DFT results

rigid-ion Morse (force field) gives orthorhombic barium titanium oxide (under biaxial strain of +0.5% in the (001) plane) (remark: doubtful) an E(ε) − E(0) of 0.691 meV per atom and an average in-plane stress (tensile positive) of 1.712 GPa.
MACE-MPA-0 (machine-learned potential) gives Sc₂TaNbO₈ (P2, No. 3) (uniaxial strain ∥ [100]: +2.4%) an E(ε) − E(0) of 3.337 meV per atom and a uniaxial stress σ (positive in tension) of 3.815 GPa.
SevenNet-l3i5 (machine-learned potential) predicts that awaruite (Ni₃Fe) ((001)-plane biaxial strain: +3%, cell clamped out of plane) has an E(ε) − E(0) of 25.17 meV per atom and an average in-plane stress (tensile positive) of 11.48 GPa.
MEAM (force field) predicts that NiCu4 (R-3m) (+2.4% uniaxial strain along [0001], other dimensions held) has an E(ε) − E(0) of 5.335 meV per atom and a uniaxial stress σ (positive in tension) of 5.951 GPa.